Simulation summary

* Ag2MgSnS4 (I-4), holes: HSE06 + SOC Seebeck coefficient at 600 K (doping 1e+18 per cm³) 691 μV/K, Seebeck coefficient at 600 K (doping 1e+19 per cm³) 493 μV/K, Seebeck coefficient at 600 K (doping 1e+20 per cm³) 303 μV/K, Seebeck coefficient at 600 K (doping 1e+21 per cm³) 145 μV/K
* rhombohedral NaSr3NbO6 (R-3c), holes: HSE06 + SOC Seebeck coefficient at 600 K (doping 1e+18 per cm³) 808 μV/K, Seebeck coefficient at 600 K (doping 1e+19 per cm³) 610 μV/K, Seebeck coefficient at 600 K (doping 1e+20 per cm³) 412 μV/K, Seebeck coefficient at 600 K (doping 1e+21 per cm³) 217 μV/K
* In3AsTeSe2 (Cm), electrons: HSE06 + SOC Seebeck coefficient at 600 K (doping 1e+18 per cm³) -319 μV/K, Seebeck coefficient at 600 K (doping 1e+19 per cm³) -145 μV/K, Seebeck coefficient at 600 K (doping 1e+20 per cm³) -55 μV/K
* monoclinic silver thiocyanate (C2/c), electrons: HSE06 + SOC Seebeck coefficient at 600 K (doping 1e+18 per cm³) -625 μV/K, Seebeck coefficient at 600 K (doping 1e+19 per cm³) -428 μV/K, Seebeck coefficient at 600 K (doping 1e+20 per cm³) -239 μV/K, Seebeck coefficient at 600 K (doping 1e+21 per cm³) -106 μV/K
* trigonal BaSr2Sb2 (P-3m1), holes: r2SCAN + SOC (remark: The undoped crystal's own electrons and holes change the coefficient by 10 μV/K or more up to 10¹⁸ per cm³ at 900 K, and the second set's often at heavier doping and lower temperature too. Those values hang on the gap, and on giving electrons and holes the same relaxation time. r2SCAN usually makes a gap too narrow. HSE06 gives these bands a gap of 1.58 eV) Seebeck coefficient at 600 K (doping 1e+18 per cm³) 656 μV/K, Seebeck coefficient at 600 K (doping 1e+19 per cm³) 459 μV/K, Seebeck coefficient at 600 K (doping 1e+20 per cm³) 271 μV/K, Seebeck coefficient at 600 K (doping 1e+21 per cm³) 121 μV/K
* orthorhombic ScGaS3 (Pnma), holes: HSE06 + SOC Seebeck coefficient at 600 K (doping 1e+18 per cm³) 697 μV/K, Seebeck coefficient at 600 K (doping 1e+19 per cm³) 499 μV/K, Seebeck coefficient at 600 K (doping 1e+20 per cm³) 307 μV/K, Seebeck coefficient at 600 K (doping 1e+21 per cm³) 138 μV/K
* monoclinic FeSbSe (P2_1/c), electrons: r2SCAN + SOC (remark: The undoped crystal's own electrons and holes change the coefficient by 10 μV/K or more up to 10¹⁹ per cm³ at 600 K and up to 10²⁰ at 900 K, and the second set's often at heavier doping and lower temperature too. Those values hang on the gap, and on giving electrons and holes the same relaxation time. r2SCAN usually makes a gap too narrow) Seebeck coefficient at 600 K (doping 1e+18 per cm³) -332 μV/K, Seebeck coefficient at 600 K (doping 1e+19 per cm³) -593 μV/K, Seebeck coefficient at 600 K (doping 1e+20 per cm³) -413 μV/K, Seebeck coefficient at 600 K (doping 1e+21 per cm³) -219 μV/K
* orthorhombic Ba2MgP2 (Ibam), holes: r2SCAN + SOC (remark: The undoped crystal's own electrons and holes change the coefficient by 10 μV/K or more up to 10¹⁸ per cm³ at 900 K, and the second set's often at heavier doping and lower temperature too. Those values hang on the gap, and on giving electrons and holes the same relaxation time. r2SCAN usually makes a gap too narrow. HSE06 gives these bands a gap of 1.27 eV) Seebeck coefficient at 600 K (doping 1e+18 per cm³) 583 μV/K, Seebeck coefficient at 600 K (doping 1e+19 per cm³) 389 μV/K, Seebeck coefficient at 600 K (doping 1e+20 per cm³) 226 μV/K, Seebeck coefficient at 600 K (doping 1e+21 per cm³) 108 μV/K
* Bi6Ti3TeO18 (P1), electrons: r2SCAN + SOC Seebeck coefficient at 600 K (doping 1e+18 per cm³) -640 μV/K, Seebeck coefficient at 600 K (doping 1e+19 per cm³) -442 μV/K, Seebeck coefficient at 600 K (doping 1e+20 per cm³) -247 μV/K, Seebeck coefficient at 600 K (doping 1e+21 per cm³) -75 μV/K
* tetragonal HfSnO4 (I4_1md), holes: r2SCAN + SOC Seebeck coefficient at 600 K (doping 1e+18 per cm³) 660 μV/K, Seebeck coefficient at 600 K (doping 1e+19 per cm³) 463 μV/K, Seebeck coefficient at 600 K (doping 1e+20 per cm³) 268 μV/K, Seebeck coefficient at 600 K (doping 1e+21 per cm³) 104 μV/K
* Cu3NbO4 (I-42m), electrons: HSE06 + SOC Seebeck coefficient at 600 K (doping 1e+18 per cm³) -498 μV/K, Seebeck coefficient at 600 K (doping 1e+19 per cm³) -302 μV/K, Seebeck coefficient at 600 K (doping 1e+20 per cm³) -126 μV/K
* BaP8 (P-1), electrons: HSE06 + SOC Seebeck coefficient at 600 K (doping 1e+18 per cm³) -619 μV/K, Seebeck coefficient at 600 K (doping 1e+19 per cm³) -422 μV/K, Seebeck coefficient at 600 K (doping 1e+20 per cm³) -232 μV/K, Seebeck coefficient at 600 K (doping 1e+21 per cm³) -82 μV/K
* orthorhombic Ba5P4 (Cmce), holes: HSE06 + SOC Seebeck coefficient at 600 K (doping 1e+18 per cm³) 604 μV/K, Seebeck coefficient at 600 K (doping 1e+19 per cm³) 407 μV/K, Seebeck coefficient at 600 K (doping 1e+20 per cm³) 220 μV/K, Seebeck coefficient at 600 K (doping 1e+21 per cm³) 79 μV/K
* KLaO2 (R-3m), electrons: HSE06 + SOC Seebeck coefficient at 600 K (doping 1e+18 per cm³) -653 μV/K, Seebeck coefficient at 600 K (doping 1e+19 per cm³) -455 μV/K, Seebeck coefficient at 600 K (doping 1e+20 per cm³) -261 μV/K, Seebeck coefficient at 600 K (doping 1e+21 per cm³) -101 μV/K
* tetragonal AgHg2BSe4 (I-4), electrons: r2SCAN + SOC (remark: The undoped crystal's own electrons and holes change the coefficient by 10 μV/K or more up to 10¹⁸ per cm³ at 600 K and up to 10¹⁹ at 900 K, and the second set's often at heavier doping and lower temperature too. Those values hang on the gap, and on giving electrons and holes the same relaxation time. r2SCAN usually makes a gap too narrow. HSE06 gives these bands a gap of 0.59 eV) Seebeck coefficient at 600 K (doping 1e+18 per cm³) -108 μV/K, Seebeck coefficient at 600 K (doping 1e+19 per cm³) -91 μV/K
* Ca3BN3 (P4/mmm), electrons: r2SCAN + SOC (remark: The undoped crystal's own electrons and holes change the coefficient by 10 μV/K or more up to 10¹⁸ per cm³ at 900 K, and the second set's often at heavier doping and lower temperature too. Those values hang on the gap, and on giving electrons and holes the same relaxation time. r2SCAN usually makes a gap too narrow. HSE06 gives these bands a gap of 1.32 eV) Seebeck coefficient at 600 K (doping 1e+18 per cm³) -475 μV/K, Seebeck coefficient at 600 K (doping 1e+19 per cm³) -281 μV/K, Seebeck coefficient at 600 K (doping 1e+20 per cm³) -122 μV/K, Seebeck coefficient at 600 K (doping 1e+21 per cm³) -82 μV/K